Simulation summary

WC predicts that BiLi2Rb [#59] (on the lattice of CsLi2Bi) (remark: doubtful: differences from other cells or methods may come from unequal k-meshes, smearings or other settings) has a highest zone-centre vibration of the computed cell of 380.2 cm⁻¹.
HSEsol predicts that rock-salt PbSe has a highest zone-centre vibration of the computed cell of 154.3 cm⁻¹.
GGA-PBEsol gives Nb2LuLaO8 [#82] a highest zone-centre vibration of the computed cell of 788.4 cm⁻¹.
SevenNet-0 (machine-learned potential) gives AlBiO3 [#8] a highest zone-centre vibration of the computed cell of 741.7 cm⁻¹.
HSE predicts that OsK2O2Br2Cl2 [#69] has a highest zone-centre vibration of the computed cell of 1005 cm⁻¹.
MACE-MPA-0 (machine-learned potential) predicts that GaSc2S [#12] has a highest zone-centre vibration of the computed cell of 311.0 cm⁻¹.
optPBE-vdW gives GaAlIn2PAs3 [#8] a highest zone-centre vibration of the computed cell of 367.6 cm⁻¹.
r²SCAN gives LaCo3Al2 [P6/mmm] (remark: doubtful) a highest zone-centre vibration of the computed cell of 399.2 cm⁻¹.
HSE gives AuCs4Cl3 [#221] a highest zone-centre vibration of the computed cell of 90.87 cm⁻¹.
GGA-PBEsol gives ScLuB4 [#47] (remark: doubtful) a highest zone-centre vibration of the computed cell of 765.5 cm⁻¹.
GGA-PBEsol predicts that Al4CdO7 [#15] has a highest zone-centre vibration of the computed cell of 899.0 cm⁻¹.
MACE-MPA-0+D3(BJ) (machine-learned potential) gives Ga3InAs4 [#6] a highest zone-centre vibration of the computed cell of 259.8 cm⁻¹.